Crystal; Space group; Functional; Result
Pr₂Mn₂O₃Se₂; I4/mmm; r2SCAN; "maximum sphere-projected spin moment m_s without 4f moments 3.90 Bohr magnetons; avg. spin splitting (VBM − 1 eV to VBM) 0.510 eV; mean spin splitting ⟨ΔE_s⟩ of the empty bands (lowest 1 eV) 0.21 eV"
NiAs-type vanadium monophosphide; -; r2SCAN; "unscreened Drude ħω_p 2.54 eV; lowest plasmon energy ħω_pl 21.34 eV; solar absorptance α_s (opaque) 47 %; VLT (10 nm film) 28 %; average interband dielectric loss factor ε″ over the 800–2500 nm band 33"